crystal & space group & case & theory & remark & result \\
\hline
In2PAs & P3m1 & - & DFT (PBEsol) & without LO-TO splitting & highest zone-center phonon frequency 301 cm-1 \\
delafossite copper gallium oxide & R-3m, No. 166 & +1.2% biaxial strain in the (0001) plane & PET-OMat-S (machine-learned potential) & - & mean lattice thermal conductivity at 300 K 15.97 W/(m K); lattice thermal conductivity across the c axis at 300 K 11.18 W/(m K); lattice thermal conductivity along the c axis at 300 K 25.55 W/(m K); mean lattice thermal conductivity at 300 K with a single isotope of each element 16.17 W/(m K) \\